Al5AsSb4 (Imm2)
functional: MACE-MPA-0 (machine-learned potential)
elastic-constant Debye temperature T_D: 275.2 K

orthorhombic MnNiGe, neutral manganese vacancy (V_Mn), calculated in a cell of 24 atoms
functional: DFT (r2SCAN)
average displacement of first-nearest-neighbor atoms away from the defect site: -0.019 angstrom
maximum host-atom displacement: 0.162 angstrom